{"compound": "BaCaTi₂O₆", "space_group": "#225", "method": "rigid-ion Morse (force field)", "Hill-averaged shear modulus G_H [GPa]": 95.37, "isotropic Young's modulus in the Voigt–Reuss–Hill (VRH) scheme [GPa]": 240.7, "elastic stiffness coefficient c11 [GPa]": 251.5, "elastic stiffness coefficient c12 [GPa]": 126.8, "elastic stiffness coefficient c44 [GPa]": 126.8, "polycrystalline Poisson's ratio ν (Hill average)": 0.262}
{"compound": "ordered Sn₀.₂₅Si₀.₇₅", "space_group": "#164", "method": "SCAN", "atomic volume [Å^3/atom]": 23.4}
{"compound": "ordered RuGe₀.₂₅Si₀.₇₅", "space_group": "#146", "method": "GGA-PBEsol", "remark": "without LO-TO splitting", "highest phonon wavenumber at q = 0 (without LO–TO splitting) [cm^-1]": 435}
{"compound": "ordered Ge₀.₃₇₅Si₀.₆₂₅", "space_group": "#8", "system": "under uniaxial strain of -1.5% in the [100] direction", "method": "PET-OMat-S (machine-learned potential)", "elastic strain energy [meV/atom]": 2.238, "uniaxial stress (tension positive) [GPa]": -2.265}
{"compound": "arsenic (As)", "system": "nanosheet, ε_biax = +2% in plane", "method": "LDA", "remark": "doubtful", "elastic strain energy [meV/atom]": 8.279}
{"compound": "La₃RuAl₂O₉", "space_group": "#123", "method": "GGA-PBE", "remark": "doubtful", "max. atomic spin moment m_s [μ_B]": 0.234}
{"compound": "ZnGeO₂", "space_group": "#129", "method": "PW91", "remark": "doubtful: it includes the strain energy of another functional's geometry", "E_form [eV/atom]": -1.12}
{"compound": "InGa4AlN6", "space_group": "P3m1", "system": "-3% uniaxial strain along [0001], other dimensions held", "method": "PET-MAD-S 1.6 (machine-learned potential)", "elastic strain energy [meV/atom]": 12.66, "uniaxial stress (tension positive) [GPa]": -11.54}
{"compound": "VMoN₂", "space_group": "#194", "method": "LDA", "atomic volume [Å^3/atom]": 9.0}
{"compound": "potassium trisulfide (K₂S₃)", "space_group": "#36", "system": "(001) plane strained biaxially by +3%", "method": "LDA", "calculated min. direct gap [eV]": 1.273}
{"compound": "ordered GeS₀.₅Se₀.₅", "space_group": "#31", "method": "LDA", "reciprocal of the direction-averaged inverse hole effective mass [m₀]": 0.308}
{"compound": "Sr₂PtTeO₆", "space_group": "#87", "system": "(100) plane strained biaxially by +1.5%", "method": "SevenNet-l3i5 (machine-learned potential)", "atomic volume [Å^3/atom]": 14.1}
{"compound": "Sn₃Pb₃Si₂", "space_group": "#156", "system": "under uniaxial strain of +2% in the [11̄00] direction", "method": "HSE06", "remark": "doubtful: it includes the strain energy of another functional's geometry", "elastic strain energy [meV/atom]": 1.655}
{"compound": "ordered ZnS₀.₈Se₀.₂", "space_group": "#160", "method": "GGA-PBE", "atomic volume [Å^3/atom]": 20.8}
{"compound": "lonsdaleite silicon", "measured": "Si (Fd-3m): shear modulus = 65 GPa; Si (phase not stated): Young's modulus = 165 GPa (melt-infiltrated phase in composite matrix, nanoindentation)", "method": "GFN1-xTB (tight binding)", "Hill-averaged shear modulus G_H [GPa]": 44.43, "isotropic Young's modulus in the Voigt–Reuss–Hill (VRH) scheme [GPa]": 113.1, "elastic stiffness coefficient c11 [GPa]": 149.8, "elastic stiffness coefficient c12 [GPa]": 54.13, "elastic stiffness coefficient c13 [GPa]": 41.82, "elastic stiffness coefficient c33 [GPa]": 170.7}
{"compound": "copper(II) sulfide (CuS)", "space_group": "#216", "measured": "CuS (hexagonal, P63/mmc): formation enthalpy = -53 kJ/mol", "method": "MACE-MPA-0 (machine-learned potential)", "remark": "doubtful: it includes the strain energy of another functional's geometry", "E_form [eV/atom]": -0.18}
{"compound": "PdNiGe₂", "space_group": "#26", "system": "under uniaxial strain of -2.25% in the [010] direction", "method": "GGA-PBEsol", "atomic volume [Å^3/atom]": 14.4}
{"compound": "Si₂SbAsTe₅", "space_group": "#156", "system": "P3m1-ordered, unlike-pair fraction 20%", "method": "rev-vdW-DF2", "calculated energy gap [eV]": 0.00}
{"compound": "La₃YO₆", "space_group": "#6", "system": "(001) plane strained biaxially by -1.5%", "method": "BLYP", "remark": "doubtful", "electron band mass [m₀]": 1.49}
{"compound": "YLu₃Ni₄Sb₄", "space_group": "#215", "method": "HSE03", "calculated min. direct gap [eV]": 0.264}
{"compound": "CrNi₃", "space_group": "#166", "method": "r²SCAN", "remark": "doubtful", "net magnetization [Bohr magnetons per atom]": 0.46}
{"compound": "SrCaTi₂O₆", "space_group": "#225", "method": "MACE-MPA-0 (machine-learned potential)", "E_form [eV/atom]": -3.26}
{"compound": "Zr₅C₃Si₂", "space_group": "#166", "system": "external pressure of 6 GPa", "method": "GGA-PBE", "remark": "doubtful: the average over energy may be far from the value at the Fermi level itself, and can even change the other way", "near-Fermi-level density of states (DOS, window half-width ≈ 0.2 eV) [states/eV per atom]": 0.277}
{"compound": "VSnTe₄", "space_group": "#164", "method": "PBE+D3(BJ)", "atomic volume [Å^3/atom]": 27.4}